Computed values

Crystal	Space group	System	Theory	Remark	Result
tetragonal LiReO2F4	#113	-	r²SCAN and r²SCAN+rVV10	-	maximum Pockels coefficient r_max 0.58 pm/V; largest EO figure of merit n³r 2.47 pm/V; maximum electro-optic figure of merit n³r/ε (ε along the field) 0.38 pm/V
orthorhombic LaInSe2	#38	electrons in the conduction band	r²SCAN + SOC	The undoped crystal's own electrons and holes change the coefficient by 10 μV/K or more up to 10¹⁸ per cm³ at 300 K, up to 10¹⁹ at 600 K and up to 10²⁰ at 900 K, and the second set's often at heavier doping and lower temperature too. Those values, of which some even have their sign reversed, hang on the gap, and on giving electrons and holes the same relaxation time. r2SCAN usually makes a gap too narrow. HSE06 gives these bands a gap of 0.32 eV	S (900 K, doping 1e+18 cm⁻³) 55 μV K⁻¹; S (900 K, doping 1e+19 cm⁻³) 14 μV K⁻¹; S (900 K, doping 1e+20 cm⁻³) -192 μV K⁻¹; S (900 K, doping 1e+21 cm⁻³) -101 μV K⁻¹
trigonal GST	-	valence-band holes	r²SCAN + SOC	The undoped crystal's own electrons and holes change the coefficient by 10 μV/K or more up to 10¹⁹ per cm³ at 300 K, up to 10²⁰ at 600 K and up to 10²⁰ at 900 K, and the second set's often at heavier doping and lower temperature too. Those values, of which some even have their sign reversed, hang on the gap, and on giving electrons and holes the same relaxation time. r2SCAN usually makes a gap too narrow. HSE06 gives these bands a gap of 0.09 eV	largest ratio of power factor to scattering time at 300 K 12 ×10¹⁰ W/(m K² s); largest ratio of power factor to scattering time at 600 K 12 ×10¹⁰ W/(m K² s); largest ratio of power factor to scattering time at 900 K 7.4 ×10¹⁰ W/(m K² s)
tetragonal Sr2Ca2Bi2S	#139	-	r²SCAN + SOC	The undoped crystal's own electrons and holes change the coefficient by 10 μV/K or more up to 10¹⁸ per cm³ at 900 K, and the second set's often at heavier doping and lower temperature too. Those values hang on the gap, and on giving electrons and holes the same relaxation time. r2SCAN usually makes a gap too narrow	intrinsic σ/τ at 300 K 2.7e-06 ×10¹⁸ per Ω m s; intrinsic σ/τ at 600 K 0.0045 ×10¹⁸ per Ω m s; intrinsic σ/τ at 900 K 0.072 ×10¹⁸ per Ω m s
rhombohedral AuSiP	#160	-	r2SCAN	-	powder d_eff 20.9 pm/V; maximum SHG coefficient d for parallel pump and harmonic polarizations 47.9 pm/V; Miller coefficient 0.015 pm/V
trigonal MgCd2O3	#164	300 K	r2SCAN	-	ω at 50% κ_ph accumulation 77 cm^-1; ω at 90% κ_ph accumulation 263 cm^-1
BeGeAs2	I-42d	electrons	HSE06 + SOC	-	S (300 K, doping 1e+18 cm⁻³) -418 μV K⁻¹; S (300 K, doping 1e+19 cm⁻³) -228 μV K⁻¹; S (300 K, doping 1e+20 cm⁻³) -87 μV K⁻¹; S (300 K, doping 1e+21 cm⁻³) -45 μV K⁻¹
cubic ZnTa2N4	#227	valence-band holes	HSE06 + SOC	-	S (900 K, doping 1e+18 cm⁻³) 687 μV K⁻¹; S (900 K, doping 1e+19 cm⁻³) 514 μV K⁻¹; S (900 K, doping 1e+20 cm⁻³) 326 μV K⁻¹; S (900 K, doping 1e+21 cm⁻³) 172 μV K⁻¹
rhombohedral BaNiCo3O8	#166	-	r²SCAN+U and HSE06	-	ion-clamped dielectric constant 6.41; ionic contribution to the dielectric constant 8.08; refractive index 2.53; optical birefringence 1.124; reflectivity below the band gap 0.188; clamped-ion polarisability 27.1 Å³ per formula unit
orthorhombic Ca2BiTaO6	#36	-	r2SCAN	-	gravimetric heat capacity at constant volume (298 K) 0.354 J/(g K)
hexagonal SrCuSb	#194	electrons in the conduction band	HSE06 + SOC	-	S (900 K, doping 1e+18 cm⁻³) 53 μV K⁻¹; S (900 K, doping 1e+19 cm⁻³) -1 μV K⁻¹; S (900 K, doping 1e+20 cm⁻³) -298 μV K⁻¹; S (900 K, doping 1e+21 cm⁻³) -193 μV K⁻¹
cubic palladium diphosphide (PdP2)	#205	-	r2SCAN	-	F_vib(50 K) 53 meV per atom; F_vib(100 K) 52 meV per atom; F_vib(200 K) 43 meV per atom; F_vib(298 K) 25 meV per atom; F_vib(600 K) -68 meV per atom; F_vib(1000 K) -249 meV per atom